Calculations on LaPdAs [P63/mmc] with hybrid DFT (HSE06) (remark: doubtful: the average over energy may be far from the value at the Fermi level itself, and can even change the other way) yield an electronic DOS in a window of about ±0.4 eV centered on the Fermi energy of 0.316 states/eV per atom.